crystal  space group  system  theory  remark  isotropic ²⁹Si hyperfine coupling a [MHz]  axial ²⁹Si hyperfine coupling b (A∥ = a + 2b) [MHz]
elemental silicon  -  (C_i–N_i) defect complex, charge 0, spin 1/2, about Cs symmetry, nucleus: Si with 4 Si at 2.33 to 2.36 Å, 3.15 Å from the atom with the most spin, mean of 2 alike  hybrid DFT (HSE06)  the isotropic part lacks core polarization  -35.8  -4.59
4H-carborundum  P6_3mc  (Va_C–Va_C) defect complex, 4H polytype, charge -1, spin 1/2, on the quasi-cubic site of C and the quasi-cubic site of C, about C1 symmetry, nucleus: Si with 3 C at 1.88 to 1.89 Å, with the most spin  PBEsol on HSE06 geometries  the isotropic part lacks core polarization  -332  -37.3
α-quartz SiO2  P3221  C on O's site next to N on O's site, charge 0, spin 1/2, about C1 symmetry, nucleus: Si with 3 O at 1.62 to 1.64 Å and 1 C at 1.86 Å, 1.86 Å from the atom with the most spin  r2SCAN on HSE06 geometries  the isotropic part lacks core polarization  47.0  -1.74
β-trisilicon tetranitride  -  Sn_Si, charge -1, spin 1/2, about Cs symmetry, nucleus: Si with 4 N at 1.67 to 1.76 Å, 3.02 Å from the atom with the most spin, mean of 2 alike  DD-PBE0 on HSE06 geometries  this charge is never the stable one; the isotropic part lacks core polarization  4.50  -1.15
hafnon (hafnium(IV) silicate)  -  Va_Hf, charge -1, spin 1/2, about C1 symmetry, nucleus: Si with 4 O at 1.58 to 1.66 Å, 3.24 Å from the atom with the most spin  r2SCAN on HSE06 geometries  this charge is never the stable one; the isotropic part lacks core polarization  2.56  -0.30
orthorhombic disilicon dinitride oxide  Cmc2_1  (Al_Si–Va_N) defect complex, charge +1, spin 1/2, about C1 symmetry, nucleus: Si with 1 O at 1.59 Å and 2 N at 1.69 to 1.70 Å, with the most spin  hybrid DFT (HSE06)  this charge is never the stable one; not fully relaxed; the isotropic part lacks core polarization  -235  -28.2